We ran PBEsol ΔSCF on r2SCAN+rVV10 geometries on a C atom (in C2H5S; bonded to 3 H and C) of reacted EtSH (split into C2H5S (on Zn) and H (on O)) on clean (10-10) surface of wurtzite ZnO (adsorption density 0.75 nm⁻²) (remark: its lab check passed, but had no case like this; other products may be lower) and found that its EB(C 1s) (adsorbate-free surface E_vac = 0, calibrated to one experimental line) is 289.82 eV.
When the aqueous conversion of [Mn(C5H7O2)(OH)(H2O)2] (distorted trigonal bipyramidal, sextet, ligand bound by 2 carbonyl O) to [Mn(C5H7O2)(OH)(H2O)] (tetrahedral, sextet, ligand bound by 2 carbonyl O) (balanced by liquid water; ligand, in any protonation state: acetylacetonate) is calculated with PBE0-D3(BJ)/SMD//B3LYP-D4 with no outer waters (remark: not checked against measurements), the ΔG° at 25 °C is 2.6 kJ mol⁻¹.
When a substitutional Ir impurity at the Nb site in zeta-niobium(V) oxide is calculated with r2SCAN with HSE06 band edges (remark: spin-orbit coupling matters here, and is left out; less sure for a partly filled d or f shell; a charge may not be stable; the host's gap is unsure), the (2+/3+) charge transition level above the VBM is 1.01 eV, the (2+/3+) charge transition level below the CBM is 3.05 eV, the (+/2+) charge transition level above the VBM is 1.18 eV, the (+/2+) charge transition level below the CBM is 2.88 eV, the (−/0) charge transition level above the VBM is 2.36 eV and the (−/0) charge transition level below the CBM is 1.70 eV.
We ran HSE06 on r2SCAN geometries on a Ga atom (neighbours O at 1.80, 1.83 and 1.86 Å; H at 1.59 Å; nearest metal Ga at 3.03 Å; 1.59 Å from the defect) at an O vacancy holding two H (charge 0; as two H on metals; the missing O was bonded to 2 Ga and 1 Zn; nearest metals Ga at 1.6 Å, Ga at 2.1 Å, Zn at 2.1 Å, Ga at 3.2 Å and In at 3.5 Å) in amorphous oxide with a metal composition of In:Ga:Zn = 10:1:1 (remark: such values missed their lab check; a learned potential made the glass; includes a lasting rearrangement of the glass) and found that its C_Q(⁷¹Ga) is 9.8 MHz and its quadrupole asymmetry parameter η is 0.84.
When rutile-phase GeO2 (space group P42/mnm) with 6.25% of the Ge atoms replaced by Si (2.2×10²¹ cm⁻³) (periodically repeated neutral dopants, lattice constants fixed at the undoped r2SCAN values, no SOC) is calculated with HSE06 on r2SCAN geometries (remark: this method missed its lab check), the theoretical energy gap change due to doping, between the band edges of host character is -0.001 eV.
When an O atom (neighbours Ga at 1.88 Å (which has 5 O), Ga at 1.91 Å (5 O), In at 2.14 Å (4 O)) in a-InGaO (In:Ga = 1:5) (undefected host, quenched structure no. 7, broadening width 1 eV, energies corrected to reproduce the experimental peak in ZnO) is calculated with r2SCAN with a full core hole (remark: not checked against measurements; a learned potential made the glass), the oxygen K-edge photoabsorption cross section at peak 1 of 2 is 1.39 Mb and the cross section at the 2nd of 2 maxima in the O K-edge NEXAFS is 0.43 Mb.
We ran DFT-r2SCAN on an In atom (bonded to 6 O; to 5 O without the defect; 3.36 Å from the defect) at interstitial H (charge +1; as a hydroxyl; nearest metals Zn at 2.4 Å, In at 2.6 Å, In at 2.8 Å, In at 2.8 Å and In at 3.4 Å) in a-InZnO (In:Zn = 2:1) (remark: not checked against measurements; a learned potential made the glass; includes a lasting rearrangement of the glass; without the cell's charged background, about 0.2 eV higher per unit of positive charge; with the core hole its sign may differ) and found that its initial-state contribution to the In 1s binding energy shift from the average over In atoms in the defect-free film is -0.14 eV and its initial-state ΔBE(In 1s) vs. the same atom without the defect is 0.12 eV.
When an additional lanthanum atom in the amorphous Pd80Si20 matrix (relaxation started from the biggest holes in the network, averaged over sites) is calculated with PBEsol on r2SCAN geometries (remark: the same calculation in r2SCAN missed its lab check; a learned potential made the glass; other atoms move most in some hops; single hops understate the barrier to diffusion), the lowest single-hop migration barrier is 1.06 eV.
When an O vacancy with added NH near the interface of amorphous SiO2 on β-Ga2O3(-201) (1.0 Å into the β-Ga2O3 from interface 1) is calculated with HISS (remark: one site in one model; a metastable level in HSE06; the passivant doesn't stay bonded at the defect; the same calculation in HSE06 missed its lab check), the Fermi-level position of the +4/+3 charge-state crossover above the β-Ga2O3 VBM is 1.07 eV, the Fermi-level position of the +3/+2 charge-state crossover above the β-Ga2O3 VBM is 2.17 eV, the Fermi-level position of the +2/+1 charge-state crossover above the β-Ga2O3 VBM is 1.32 eV and the Fermi-level position of the +1/0 charge-state crossover above the β-Ga2O3 VBM is 1.86 eV.
When an O atom (bonded to 1 In and 3 Zn; 3.04 Å from the defect) at an O vacancy (charge +2; the missing O was bonded to 2 In and 2 Zn; nearest metals In at 2.4 Å, In at 2.5 Å, Zn at 2.6 Å, Zn at 2.6 Å and Zn at 3.4 Å) in a-InZnO (In:Zn = 1:5) is calculated with DFT-r2SCAN (remark: not checked against measurements; a learned potential made the glass; without the cell's charged background, about 0.2 eV higher per unit of positive charge; with the core hole its sign may differ), the initial-state contribution to the O 1s binding energy shift from the average over O atoms in the defect-free film is 0.08 eV and the initial-state ΔBE(O 1s) vs. the same atom without the defect is 0.30 eV.
We ran HSE06 on r2SCAN geometries on the recoil ejection of O from the surface of bare (-111)-oriented monoclinic HfO2 surface (recoil of the topmost O atom (2 O-Hf bonds to the surface) at 50° to the outward normal, random open azimuth, 1.31 nm² supercell at 0 K) (remark: not checked against measurements) and found that its rigid dissociation energy for loss of neutral O (no atoms relaxed) is 9.53 eV.
When a substitutional Fe impurity at the Ge site in rutile germania (charge +1, spin 3/2, about D2h symmetry, nucleus: O with 1 Fe at 1.88 Å and 2 Ge at 1.91 Å, 1.88 Å from the atom with the most spin, mean of 2 alike) is calculated with PBEsol on HSE06 geometries (remark: not a gapped ground state in this method), the ¹⁷O hyperfine coupling (Axx + Ayy + Azz)/3 is -0.58 MHz, the A_dip(¹⁷O) (A∥ = A_iso + 2A_dip) is 2.65 MHz, the eQV_zz/h at the ¹⁷O nucleus is 7.65 MHz and the site spin magnetisation (Voronoi-cell integration) is 0.049 electrons.
When a shorted capacitor of tetragonal (P4mm) BaTiO3 (001) between Ru(0001) electrodes (11 cation planes thick, ending in TiO2, hcp Ru strained to fit the film, abrupt single-domain model) is calculated with r2SCAN+rVV10 (remark: not checked against measurements), the out-of-plane strain at the film center relative to bulk with the same in-plane lattice parameters is -1.2 % and the bulk-averaged out-of-plane polar cation–anion offset Δz_bulk is 0.14 angstrom.
We ran ωB97M-V/C-PCM//B3LYP-D4 on the reaction Br2 + Al(OH)2(PH2)(H2O) → PH2Br + AlBr(OH)2(H2O) in aqueous solution (in pure water, 1 M undissociated molecules, continuum solvation only) (remark: checked against only a few measurements) and found that its ΔrG(25 °C) is -245.5 kJ mol⁻¹.
We ran HSE06 on r2SCAN geometries on a Ga atom (bonded to 4 O; 3.42 Å from the defect) at an O vacancy holding one H (charge +1; as H on metal; the missing O was bonded to 1 In, 2 Ga and 1 Zn; nearest metals Ga at 1.8 Å, In at 2.0 Å, Ga at 2.6 Å, Zn at 3.1 Å and Ga at 3.2 Å) in amorphous In-Ga-Zn oxide (In:Ga:Zn = 3:2:1) (remark: such values missed their lab check; a learned potential made the glass; the sign means little, as η is near 1) and found that its C_Q(⁷¹Ga) is -11.0 MHz.
We ran r2SCAN-D4//ωB97X-D3(BJ) on the gas-phase pre-insertion complex of WOF4 and SiF2 leading to WO(SiF3)F3 (2S+1 = 1) (remark: not checked against measurements) and found that its ΔH_298 with respect to the isolated reactants is -39.5 kJ mol⁻¹.